Simulation summary

1. InAl3As4 [P-43m, no. 215], substitutional vanadium on the In site: r2SCAN with HSE06 band edges (+/0) donor level above the valence band 0.02 eV, (+/0) donor level below the conduction band 2.16 eV, (0/−) acceptor level above the valence band 1.70 eV, (0/−) acceptor level below the conduction band 0.48 eV
2. Cu2Al2TeS3 [C2, no. 5], substitutional F on the Te site: HSE06 (+/−) transition level above the valence band 1.72 eV, (+/−) transition level below the conduction band 0.66 eV